| crystal | space group | method | result |
|---|---|---|---|
| Zr6AlSb2 | P-62m | DFT (r2SCAN) | Sb 5p orbital occupancy per atom 3.7; DOS-weighted average of E − EF over occupied Sb 5p states -3.55 eV |
| Ba4ScWReO12 | R3m | r²SCAN shifted to the HSE06 gap | refractive index at 589 nm (E ⊥ c) 2.29; refractive index for 589 nm light polarised parallel to the c-axis 2.24 |